Computed values

Q: What does r²SCAN give for 2H-YCuO2 (space group P63/mmc) (-2.4% biaxial strain in the (10-10) plane)?
A: The theoretical band gap is 2.83 eV.
In the lab, unstrained YCuO2 (phase not stated) shows an optical gap of 3.5 eV.

Task: estimate the rVV10 result for neon (space group Im-3m, cubic) (biaxially strained by +3% in the (001) plane, cell otherwise fixed).
Answer: mean in-plane stress, positive in tension 0.328 GPa